compound, symmetry, case, functional, remark, result
isolated V atom on substrate-free 1T-SnS2 single layer with a cross-layer S vacancy pair on nearest-neighbour top and bottom sites, -, -, r2SCAN+rVV10, not checked against measurements; may not be converged; assumes that the spin changes freely; a lower state that displaces an atom of the sheet isn't counted, barrier to pass through the sheet from its deepest site 1.55 eV
bare Cu(111) surface, -, "HfCl4 adsorbed on a full inhibitor layer of pyrrole (bound by pyrrole → C4H4N* + ½ H2; 4.0 per nm²), less one molecule per cell,, surface cell area 1.48 nm²", r2SCAN+rVV10, "not checked against measurements; the inhibitors move aside, over an unknown barrier", molecular adsorption energy (negative if bound) -2.13 eV
amorphous In-Zn-O with In:Zn = 2:1, -, "In atom (bonded to 5 O; to 6 O without the defect; 2.17 Å from the defect) at an O vacancy (charge +2; the missing O was bonded to 3 In; nearest metals In at 2.2 Å, In at 2.2 Å, In at 2.8 Å, In at 3.3 Å and In at 3.6 Å)", r²SCAN, "not checked against measurements; a learned potential made the glass; includes a lasting rearrangement of the glass; without the cell's charged background, about 0.2 eV higher per unit of positive charge; with the core hole its sign may differ", initial-state In 1s binding-energy shift (relative to its element's mean in the defect-free film) 0.73 eV; initial-state In 1s binding-energy shift (relative to the same atom without the defect) 0.35 eV
HfF4(100) with one added HfF4 unit, -, "reaction Hf(py)* + pyridine(g) → Hf(py)2* (py = pyridine) at the added Hf atom (originally bonded to 6 F), 1.52 nm² supercell", HSE06-D3(BJ)//r2SCAN+rVV10, not checked against measurements, reaction energy of the ligand's uptake -1.58 eV
bare NiAl(110), -, "N atom (bonded to H, and to 2 Al and Ni of the surface) of intact adsorbed NH, coverage 1.08 per nm²", RPBE ΔSCF on r2SCAN+rVV10 geometries, not checked against measurements, "core-level N 1s binding-energy shift (relative to N bonded to 3 H in gaseous NH3, after adding the adsorbate-free surface's work function) -4.06 eV"
InGaZnO4 in the amorphous state, -, "In atom (neighbours O at 2.12, 2.15, 2.16, 2.20 and 2.28 Å; nearest metal Ga at 3.19 Å; 2.05 Å from the defect) at an O vacancy (charge +1; the missing O was bonded to 3 In; nearest metals In at 1.9 Å, In at 2.0 Å, In at 2.2 Å, Zn at 3.1 Å and In at 3.2 Å)", LAK on r2SCAN geometries, not checked against measurements; a learned potential made the glass; it may ionize in a larger cell; the isotropic part lacks core polarization; this form is never the stable one in HSE06, isotropic ¹¹⁵In hyperfine coupling 268 MHz; principal ¹¹⁵In hyperfine value (smallest in size) 252 MHz; principal ¹¹⁵In hyperfine value (middle in size) 254 MHz; principal ¹¹⁵In hyperfine value (largest in size) 299 MHz
gaseous Ir(OMe)2, -, name: dimethoxoiridium, ωB97M-V//ωB97X-D3(BJ), -, Ir 5d share of the extra electron's orbital in the relaxed anion 99 %; root-mean-square radius of the extra electron's orbital in the relaxed anion 1.1 Å
monoclinic ZrO2, "P2_1/c, no. 14", "vacancy–germanium defect pair (V_{O}–Ge_{Zr}), lowest-energy structure taken separately for each charge", r²SCAN, its two charges lie on unlike sites or axes; not checked against measurements, transition level above valence band (+2/0) 2.33 eV; pressure coefficient of the transition level's height above the valence band (+2/0) 20 meV/GPa; pressure coefficient of the transition level's depth below the conduction band (+2/0) -19 meV/GPa
wurtzite AlN with Ge on 6.25% of the cation sites and compensating vacancies on 2.08% of the cation sites, -, "stress-free, one quasi-random Al44Ge3N48 cell, single domain", r²SCAN, the same calculation in r2SCAN+rVV10 missed its lab check, "piezoelectric constant d33 5.4 pm/V; piezoelectric constant d31 -2.3 pm/V; piezoelectric constant d15 -2.5 pm/V; piezoelectric constant d33,f of a clamped film (along c) 4.13 pm/V"
Ru(0001) with one hcp-bound O atom per four top-layer Ru atoms (2×2 periodicity), -, "C atom (bonded to 3 H and C; one of 2 alike) of intact adsorbed iPrOH, θ = 0.99 nm⁻²", r2SCAN ΔSCF on r2SCAN+rVV10 geometries, not checked against measurements, "initial-state part of the C 1s shift (relative to C bonded to 3 H and C in gaseous iPrOH, after adding the adsorbate-free surface's work function) 1.22 eV"
"step Ni(CH3N(CH3)CHCH(CH3)O)* → Ni* + CH3N(CH3)CHCH(CH3)O* on the (111) face of NiSi, Ni/Si-terminated", -, -, rev-vdW-DF2, this method puts whole depositions too far uphill, reaction energy (each species adsorbed separately) -0.18 eV
EI fragmentation InCl2(AsH3) + e⁻ → [AsH3]⁺ + InCl2 + 2e⁻ (gas phase), -, -, r2SCAN-D4//ωB97X-D3(BJ), not checked against measurements, thermochemical threshold energy at 0 K 10.09 eV
Mo(110) + 3.6 F nm⁻² (terrace), -, "etch step *MoOF + *F → MoOF2(g) (the Mo is an adatom, and takes F from the terrace), 1.12 nm² supercell", rev-vdW-DF2//r2SCAN+rVV10, not checked against measurements; a higher saddle may lie on the way; a lower path may exist, activation barrier 0.71 eV; reverse barrier (from the adsorbed products) 0.02 eV
4H-SiC slab with SiO2-covered polar surfaces, -, C atom (bonded to 4 Si at 1.85 to 1.88 Å; 4.0 Å into the 4H-SiC from the interface at the Si face (0001) of 4H-SiC) in a stack, HSE06 ΔSCF, atoms' shifts narrowly missed their lab check; one small model of the interface, core-level C 1s binding-energy shift (relative to the mean line inside the 4H-SiC) -0.30 eV
"hydroxylated α-cristobalite SiO2(101) (single silanols, 4.9 OH/nm²)", -, "band of the Si-O stretch of OH bonded to Ga and Si (mixed with the motion of the slab's own bonds; one mode per cell) at the reacting site after the step O-H* + GaMe3 → O-GaMe2* + CH4, 1.6 nm² surface cell", GGA-PBEsol, the product may have lower forms, mean length of the stretching bonds 1.670 Å
single Ti atom adsorbed on the S side of free-standing 2H Janus MoSSe monolayer, -, -, r2SCAN+rVV10, -, most stable charge with Fermi level in mid gap 0.00 e